{"formula": "CH3 adsorbed on Al/Ni-terminated NiAl(110) precovered with 5.3 CH3 per nm²", "case": "slab area 0.94 × 10⁻¹⁴ cm² per cell", "xc": "rev-vdW-DF2", "shortest C-Al distance (adsorbate C, surface Al) [Å]": 2.18, "shortest C-Ni distance (adsorbate C, surface Ni) [Å]": 2.21, "r(C–H) within the adsorbate [Å]": 1.11}
{"formula": "chain-C6 adsorbed on Al-terminated θ-CuAl2(001)", "case": "chain-C6: a chain of bare carbon atoms", "xc": "rev-vdW-DF2", "shortest C-Al distance (adsorbate C, surface Al) [Å]": 1.95, "longest carbon-carbon bond length in the adsorbate [Å]": 1.38}
{"formula": "Cp adsorbed on Al-terminated γ-TiAl(110)", "xc": "rev-vdW-DF2", "shortest C-Al distance (adsorbate C, surface Al) [Å]": 2.31, "longest carbon-carbon bond length in the adsorbate [Å]": 1.44}
{"formula": "CH3C(CH3)C(CH3)CH3(ads) on RuAl(100) with Al termination", "xc": "rev-vdW-DF2", "shortest C-Al distance (adsorbate C, surface Al) [Å]": 2.07, "longest carbon-carbon bond length in the adsorbate [Å]": 1.60}
{"formula": "CH3CC(ads) on Al3Ti(110) with Al termination", "xc": "rev-vdW-DF2", "shortest C-Al distance (adsorbate C, surface Al) [Å]": 2.02, "shortest C-Ti distance (adsorbate C, surface Ti) [Å]": 2.08, "longest carbon-carbon bond length in the adsorbate [Å]": 1.52, "longest C–H bond in the adsorbed species [Å]": 1.11}
{"formula": "HCN(ads) on Al3Ta(110) with Al termination", "xc": "rev-vdW-DF2", "shortest C-Al distance (adsorbate C, surface Al) [Å]": 2.07, "shortest C-Ta distance (adsorbate C, surface Ta) [Å]": 2.38, "shortest N-Al distance (adsorbate N, surface Al) [Å]": 1.91, "shortest N-Ta distance (adsorbate N, surface Ta) [Å]": 2.27, "r(C–H) within the adsorbate [Å]": 1.12, "r(C–N) within the adsorbate [Å]": 1.43}
{"formula": "c-CCHCHCHCH on Al3Sc(111) with mixed Al/Sc termination", "xc": "rev-vdW-DF2", "shortest C-Al distance (adsorbate C, surface Al) [Å]": 1.99, "shortest C-Sc distance (adsorbate C, surface Sc) [Å]": 2.41, "longest carbon-carbon bond length in the adsorbate [Å]": 1.44, "r(C–H) within the adsorbate [Å]": 1.09}
{"formula": "CH3N(CH)CH on the Al/Rh-terminated (110) surface of RhAl", "xc": "rev-vdW-DF2", "shortest C-Al distance (adsorbate C, surface Al) [Å]": 2.06, "shortest C-Rh distance (adsorbate C, surface Rh) [Å]": 1.99, "longest C–H bond in the adsorbed species [Å]": 1.10, "longest C–N bond in the adsorbed species [Å]": 1.47}
{"formula": "CO adsorbed on bare Al(111)", "case": "coverage 0.91 per nm², intact", "xc": "r2SCAN+rVV10", "shortest adsorbate–surface C–Al distance [Å]": 2.01, "largest adsorption-induced change in C-O bond length [Å]": 0.017}
{"formula": "C2H6/α-Al2O3(0001) (clean surface)", "case": "molecularly adsorbed at 0.73 per nm²", "xc": "r2SCAN+rVV10", "shortest adsorbate–surface C–Al distance [Å]": 2.44, "largest adsorption-induced change in C-H bond length [Å]": 0.017, "maximum change in C–C bond length upon adsorption [Å]": 0.000}
{"formula": "CHNCH adsorbed on Al/Co-terminated CoAl(110)", "xc": "rev-vdW-DF2", "shortest C-Al distance (adsorbate C, surface Al) [Å]": 2.01, "shortest C-Co distance (adsorbate C, surface Co) [Å]": 1.90, "shortest N-Al distance (adsorbate N, surface Al) [Å]": 1.92, "shortest N-Co distance (adsorbate N, surface Co) [Å]": 1.92, "longest C–H bond in the adsorbed species [Å]": 1.11, "longest C–N bond in the adsorbed species [Å]": 1.42}